Calculated properties

Formula	Symmetry	System	Functional	Remark	Result	experiment
Mg3Cd2ZnS6	P3m1	-	r2SCAN	-	wavenumber of the lowest-lying optical phonon at the Brillouin zone centre (negative if imaginary) 31.54 cm-1; average lattice thermal conductivity at room temperature 8.589 W/m-K; basal-plane (⊥ c) lattice thermal conductivity at room temperature 10.80 W/m-K; average lattice thermal conductivity of the isotopically pure crystal at room temperature 8.899 W/m-K	-
hexagonal TiPdIn	P6₃/mmc	-	optB88-vdW	-	average volume per atom 17.5 Å³/atom	-
CuTi2Sb3	P-4m2	-	PBEsol	-	electronic DOS in a window of about ±0.4 eV centered on the Fermi energy 0.732 states/eV per atom	-
hexagonal HfCuIn	P6₃/mmc	-	PBEsol	-	in-plane ρλ product 18.87 10⁻¹⁶ Ω m²; product of resistivity and electron mean free path along the c direction 4.986 10⁻¹⁶ Ω m²; Poisson's ratio (Voigt–Reuss–Hill average) 0.306; longitudinal wave velocity of the polycrystalline aggregate 4.178 km s⁻¹; v_t (polycrystal) 2.208 km s⁻¹; Debye temperature derived from elastic moduli 281.9 K	-
monoclinic RbAg₂AuS₂	C2/m	ε_biax = -0.8% in the (010) plane	optB88-vdW	doubtful: it relaxed to a cell whose proportions differ from the given one's by over 8%	average volume per atom 27.3 Å³/atom	-
L12 AuCu₃	-	-	r2SCAN	-	cell length a 3.735 Å; ρ_calc 12.36 g/cm3; avg. NN distance r_NN 2.641 Å	a = 3.749 Å (AuCu3 I type (L1_2))
monoclinic ordered Ga₀.₂₅In₀.₇₅P₀.₇₅Sb₀.₂₅	Cm	-	r2SCAN	without LO-TO splitting	ω_max(Γ) 311 cm-1	-
orthorhombic Li₃RhO₄	Cmmm	-	HSE06	-	average volume per atom 8.7 Å³/atom	-
tetragonal AuCuIn₄	P4/mmm	-	HSE06	-	K_0 65 GPa	-
triclinic ordered AuSeBr₀.₇₅Cl₀.₂₅	P1	-	rVV10	doubtful	hole effective mass (harmonic mean over directions) 1.343 m_0	-
tetragonal Ga₂AlN₃	I-4m2	2.5 GPa	PBEsol	-	wavenumber of the lowest-lying optical phonon at the Brillouin zone centre (negative if imaginary) 174.4 cm-1; average lattice thermal conductivity at room temperature 124.9 W/m-K; basal-plane (⊥ c) lattice thermal conductivity at room temperature 142.2 W/m-K; average lattice thermal conductivity of the isotopically pure crystal at room temperature 137.2 W/m-K	-
PbZn4SSe4	R3m	on the lattice of CdZn4SSe4	r2SCAN	without LO-TO splitting	ω_max(Γ) 326 cm-1	-
tetragonal Ba₂CrNbS₄O₂	I4/mmm	-	rev-vdW-DF2	not the ground state	magnetization M 0.29 μB/atom	-
HgN2	C2/m	-	r2SCAN	doubtful: two programs disagree under PBEsol	lattice constant b 5.854 Å; c lattice constant 7.607 Å	-
tetragonal K₅AgO₂Te	P4/mmm	-	HSE06	-	hole effective mass (harmonic mean over directions) 1.483 m_0	-
orthorhombic scandium orthovanadate	Cmcm	-	PBEsol+U	-	hole effective mass (harmonic mean over directions) 2.496 m_0	-
hexagonal YNi₂Al₃	P6/mmm	keeping the YPd₂Al₃ lattice	PBEsol+DMFT	-	largest screened d-shell local moment in the paramagnetic phase 0.059 Bohr magnetons; largest instantaneous d-shell magnetic moment 0.988 Bohr magnetons; effective mass enhancement 1.199	-
tetragonal ordered Mg₀.₅Zn₀.₅Te	P-4m2	+2.4% uniaxial strain parallel to [001]	PBEsol+D3(BJ)	-	average volume per atom 29.5 Å³/atom	-
trigonal CoCuSn₂	P-3m1	-	HSE03+SOC	-	electronic DOS in a window of about ±0.2 eV centered on the Fermi energy 0.473 states/eV per atom; mean carrier speed at the Fermi energy 7.577 10⁵ m/s	-
tetragonal KCsLiVTe₄	I-4	-	r2SCANh	-	calculated smallest direct gap 1.528 eV	-
monoclinic Ga₃AlN₃As	Pm	ε_biax = -1.2% in the (001) plane	SevenNet-0 (machine-learned potential)	doubtful: it relaxed to a cell whose proportions differ from the given one's by over 8%	strain energy per atom 1.171 meV/atom; average in-plane stress (tensile positive) -0.830 GPa	-
monoclinic Mg₂Zn₄SSe₂Te₃	Pm	-	PBEsol0	-	calculated energy band gap 2.61 eV	-
HgCdC4N4S4	I-4	-	r2SCAN	-	ΔH_f 0.11 eV/atom	-
rhombohedral W₄Ti₃	R3m	-	EAM (force field)	without LO-TO splitting	ω_max(Γ) 293 cm-1	-